Crystal	Space group	Functional	Atomic volume [Å3/atom]
ZnPbPSb	Pmm2, #25	DFT (PBE)	29